Simulation summary

bare monoclinic ZrO2(-111), F atom (bonded to S; one of 5 alike) of intact adsorbed SF6, coverage 0.75 per nm² | r2SCAN on r2SCAN+rVV10 geometries | Bader effective charge of fluorine in the ground state -0.67 e | max–min spread in initial-state F 1s chemical shifts among like atoms 0.14 eV
amorphous In-Ga-Zn oxide (In:Ga:Zn = 1:2:1), O atom (bonded to 1 In and 2 Ga at 1.81 to 2.35 Å), defect-free, quenched sample 5 | LAK on r2SCAN geometries (remark: such values missed their lab check; a learned potential made the glass; the sign means little, as η is near 1) | electric quadrupole coupling constant C_Q of the O-17 nucleus -4.68 MHz
amorphous Ga-Zn oxide (Ga:Zn = 5:1), O atom (bonded to 2 Ga and 1 Zn; 3.01 Å from the defect) at an O vacancy with one H 2.4 Å away (charge -1; as H on metal; the missing O was bonded to 3 Ga; the metals nearest to the vacant site are Ga at 1.5 Å, Ga at 1.7 Å, Ga at 2.1 Å, Ga at 3.1 Å and Zn at 3.4 Å) | DFT-r2SCAN (remark: such values missed their lab check; a learned potential made the glass; metals trap two of the electrons; the sign means little, as η is near 1) | electric quadrupole coupling constant C_Q of the O-17 nucleus 5.08 MHz | quadrupole asymmetry parameter η 0.90
hydroxylated (0001) slab of hexagonal La₂O₃ (OH coverage: 10.0 nm⁻²), C atom (in C12H29N3Ta; bonded to 2 H, N and C; 4.0 Å above the adsorbate-free surface's top heavy atom) of the adsorbed product of the step O-H* + Ta(NtBu)(NEt2)3 → O-Ta(NtBu)(NEt2)2* + HNEt2, coverage 0.83 per nm² | r2SCAN on r2SCAN+rVV10 geometries (remark: one of several forms of this termination; the surface is metastable, as it has a lower form; the product may have lower forms) | Bader effective charge of carbon in the ground state 0.40 e
clean NiSi(010) (Pnma setting, b the shortest axis), Hf atom (in HfI2; bonded to 2 I, and to 3 Si and 3 Ni of the surface) of reacted HfI4 (split into HfI2 (on Ni and Si), I (on Ni) and I (on Si)), coverage 0.89 per nm² | PBEsol ΔSCF on r2SCAN+rVV10 geometries (remark: its lab check passed, but had no case like this; the thin slab distorts; the surface is metastable, as it has a lower form; its calibration, in a metal, may not carry over; other products may be lower; less sure for a transition metal in a compound) | Hf 4f7/2 BE (vs. EF, one-point calibration to experiment) 14.83 eV
Pca2₁ Hf₀.₅Zr₀.₅O₂ with Ge on 3.12% and Ti on 3.12% of the cation sites, stress-free, one quasi-random Hf15Zr15GeTiO64 cell, uniform polarization reversal with the polar and spacer layers swapping roles | DFT (LDA) (remark: the same calculation in r2SCAN+rVV10 missed its lab check; another path to the same state is lower; real films switch at far lower fields) | homogeneous-switching coercive field from the path's steepest slope, forward 16.6 MV/cm | intrinsic coercive field from the maximum slope of the switching path, backward 17.0 MV/cm
zinc-blende gallium(III) phosphide, Si_Ga–V_Ga pair, charge +1, spin 3/2, about Cs symmetry, nucleus: P with 3 Ga at 2.34 to 2.37 Å, 3.92 Å from the atom with the most spin, mean of 2 alike | DFT-HSE06 (remark: the ground state is unsure) | Voronoi atomic spin population ρ 0.621 electrons | s-orbital spin population in the atom's PAW sphere 0.025 electrons | atomic p spin population ρp (PAW sphere) 0.326 electrons | Nd↑ − Nd↓ in the atom's PAW sphere -0.001 electrons
gaseous Te(NH2)(NHtBu), name: amido(tert-butylamido)tellurium | ωB97M-V without VV10//ωB97X-D3(BJ) | dipole moment μ 2.11 D
reaction Co(tmeda)Cl2* → Co(CH3N(CH3)CH2CHN(CH3)CH3)Cl2* + H* on Co(0001), tmeda: tetramethylethylenediamine | harmonic transition-state theory on RPBE//rev-vdW-DF2 (remark: a bond is so stretched that an adsorbate may be little more than its pieces; the barrier may be far too high, as the path may not begin at the reactant's lowest pose; it probably has a faster way to split; further bonds break past the saddle) | base-10 logarithm of the forward reaction rate constant in s⁻¹ at 200 °C -20.8 | base-10 logarithm of the forward reaction rate constant in s⁻¹ at 300 °C -15.1 | base-10 logarithm of the forward reaction rate constant in s⁻¹ at 400 °C -11.0
rearranged form of amorphous Al2O3 with F, one impact of a neutral 25 eV Ar atom, incident along the normal, on a line that passes 1.32 Å from F 0.7 Å above the top and 1.45 Å from Al 0.5 Å below the top, slab at 0 K | r2SCAN molecular dynamics (remark: not checked against measurements; one trajectory, not a mean; a learned potential made the glass) | final kinetic energy of the scattered Ar atom 3.77 eV | final-to-initial energy ratio of scattered Ar 15.1 % | polar emission angle of reflected argon, measured from the target normal 29 degrees | scattering angle of reflected Ar relative to the incident direction 151 degrees
reaction Al(Me-amd)(C2H5)2* → Al(Me-amd)(C2H5)* + C2H5* on Al/Cu-terminated θ-CuAl2(101), Me-amd: N,N'-dimethylacetamidinate | RPBE//rev-vdW-DF2 (remark: this method puts whole depositions too far uphill) | ΔrE for separately adsorbed species -0.35 eV
aqueous cleavage of the Si-O bond of Si(OH)2F-OH by HF2⁻ with NH4⁺, 3 further explicit waters, etchant at 1 mol/L, its parts already together, associative path | r2SCAN-D4/SMD//B3LYP-D4 (remark: this method missed its lab check) | free energy of activation ΔG_act (25 °C, max. rise from reactants or any prior minimum) 30.3 kJ mol⁻¹ | log10 of the per-bond transition state theory rate in s⁻¹ at 25 °C with 1 M preformed etchant complex 7.5